Computed values

1. AlPTe$_3$Se [P1, triclinic]: MS0 volume 32.8 Å³/atom